Simulation summary

Q: What does r²SCAN give for RbBi3O4Cl2 (space group Amm2)?
A: The magnetic moment is 0.00 μB/atom.

Q: What does r²SCAN give for YFe4B12 (space group Immm)?
A: The magnetic moment is 0.00 μB/atom.